HfNi2Zn3 (P6/mmm), (21-30) surface, no spin
functional: r2SCAN meta-GGA
surface energy: 1.74 J/m2

rhombohedral NaAlS<sub>2</sub> (R-3m), (10-14) face
functional: r2SCAN+rVV10
surface energy: 0.45 J/m2

triclinic MnSn<sub>2</sub>O<sub>5</sub> (P-1), (01-2) face
functional: r2SCAN meta-GGA
surface energy: 1.01 J/m2

spinel Y<sub>2</sub>CdSe<sub>4</sub>, (310) face
functional: r2SCAN+rVV10
surface energy: 0.75 J/m2

monoclinic Tl<sub>2</sub>ThTe<sub>3</sub> (C2/m), (10-1) face
functional: r2SCAN meta-GGA
surface energy: 0.28 J/m2

monoclinic Ba<sub>2</sub>Zr<sub>2</sub>TiO<sub>8</sub> (Cm), (010) face
functional: r2SCAN meta-GGA
surface energy: 1.01 J/m2

tetragonal Cd<sub>15</sub>PbGe<sub>8</sub>Si<sub>8</sub>P<sub>32</sub> (P-4), (100) face
functional: r2SCAN meta-GGA
surface energy: 0.84 J/m2

orthorhombic Hf<sub>2</sub>Ta<sub>2</sub>O<sub>9</sub> (Ima2), (310) face
functional: r2SCAN meta-GGA
surface energy: 1.66 J/m2

Ac3AgS2 (P4/nmm), (001) surface
functional: r2SCAN+rVV10
surface energy: 0.41 J/m2

L10 PtCd, (101) face
functional: r2SCAN meta-GGA
surface energy: 1.18 J/m2

V4N5 (I4/m), (310) surface
functional: r2SCAN meta-GGA
surface energy: 1.08 J/m2

monoclinic Rb<sub>7</sub>Ce<sub>3</sub>EuGdS<sub>12</sub> (P2), (10-1) face
functional: r2SCAN+rVV10
surface energy: 0.46 J/m2

hexagonal Pa<sub>2</sub>AlC (P6<sub>3</sub>/mmc), (10-11) face
functional: r2SCAN meta-GGA
surface energy: 1.16 J/m2

rhombohedral NiHfO<sub>3</sub> (R-3), (10-14) face
functional: r2SCAN+U
surface energy: 1.14 J/m2

Cu27Se16 (Pm), (10-1) surface
functional: r2SCAN meta-GGA
remark: perhaps lowered by a distortion
surface energy: 0.24 J/m2

O7 Pb1 Sm2 Zr1 (P2/c), (010) slab
functional: r2SCAN meta-GGA
surface energy: 1.13 J/m2